{"formula": "VKRb2F6", "sg": "C2/m", "xc": "r2SCAN+U", "slope of Eg versus pressure [meV/GPa]": -10.7, "calculated volume deformation potential of the band gap aV [eV]": 0.44, "calculated aV (lowest direct gap) [eV]": 0.34, "d(log moment)/d(log volume)": 0.02, "K [GPa]": 41.1}
{"formula": "Au3AgPt", "sg": "C2/c", "xc": "r2SCAN", "ratio of absorption cross-section to particle volume for a small sphere suspended in water at wavelengths of 400 to 700 nm [μm²/μm³]": 22, "ratio of absorption cross-section to particle volume for a small sphere suspended in water at wavelengths of 700 to 1350 nm [μm²/μm³]": 5.2}
{"formula": "C3H12NNaO8P2", "sg": "P-1", "xc": "r2SCAN+rVV10", "stiffness coefficient c11 [GPa]": 60.2, "stiffness coefficient c12 [GPa]": 23.7, "stiffness coefficient c13 [GPa]": 17.4, "stiffness coefficient c22 [GPa]": 58.4, "stiffness coefficient c23 [GPa]": 28.0, "stiffness coefficient c33 [GPa]": 55.8}
{"formula": "IrPd2Te6", "sg": "P-31m", "xc": "r2SCAN+rVV10", "volume per atom [Å³/atom]": 24}
{"formula": "SrCo2P2O8", "sg": "P-1", "xc": "r2SCAN+U", "valence-band separation Ev1 − Ev2 within the VBM spin channel [eV]": 0.05, "E_VBM − E_VBM(opposite spin) [eV]": 0.20}
{"formula": "C12H12BF2N3O", "sg": "P-1", "xc": "r2SCAN+rVV10", "elastic shear modulus [GPa]": 6.1, "Young's modulus E [GPa]": 16.1, "Poisson's ratio ν": 0.31, "ρ_calc [g/cm3]": 1.56, "K [GPa]": 13.3, "universal anisotropy": 3.7}
{"formula": "BaCo2Al9", "sg": "P6/mmm", "xc": "r2SCAN", "average interband dielectric loss factor ε″ over the 800–2500 nm band": 16}
{"formula": "Al6NbTi", "sg": "P4/mmm", "xc": "r2SCAN", "EFG tensor eigenvalue Vzz for Ti [×10²¹ V/m²]": -2.49, "EFG asymmetry (Ti)": 0.00, "magnitude of e²qQ/h at the Ti site [MHz]": 14.8, "highest ν_NQR(Ti) [MHz]": 3.18, "EFG tensor eigenvalue Vzz for Nb [×10²¹ V/m²]": -7.89, "EFG asymmetry (Nb)": 0.00}